Crystal & Space group & Functional & Remark & Formation energy from the elements [eV per atom] \\
\hline
NaFeSe3 & R-3 & hybrid DFT (HSE06) & - & -0.44 \\
trigonal Ca3SSe2 & P-3m1 & DFT (r2SCAN) & - & -2.36 \\
tetragonal Mo2IrRh & I4/mmm & optPBE-vdW & - & -0.26 \\
trigonal NaGeSb & P3m1 & WC & - & -0.19 \\
monoclinic Sr3CoO6 & C2/m & DFT (LDA) & doubtful: it includes the strain energy of another functional's geometry & -2.38 \\
tetragonal K4H3F & I4/mmm & r2SCAN+SOC & - & -0.94 \\
trigonal potassium bismuth sulfide (KBiS2) & P-3m1 & DFT (r2SCAN) & - & -0.90 \\
orthorhombic RbAsH2 & Imm2 & DFT (LDA) & - & -0.36 \\
cubic LiVOsSn & F-43m & DFT (PBEsol) & - & -0.20 \\
cubic KYRuH6 & F-43m & MACE-MPA-0 (machine-learned potential) & - & -0.45 \\
tetragonal BaSr5Mg2Ag4 & I4/mmm & hybrid DFT (HSE06) & - & -0.15 \\
trigonal HfPtSSe3 & P3m1 & RPA@r2SCAN & - & -1.03 \\
trigonal Ba2Ag & P-3m1 & WC & - & -0.02 \\
AlNi3Pt4 & I4/mmm & DFT (PBEsol) & - & -0.38 \\
orthorhombic AcLuS3 & Cmcm & DFT (r2SCAN) & - & -2.49 \\
cubic CoCu4In & F-43m & GAM & not the ground state; doubtful & 0.15 \\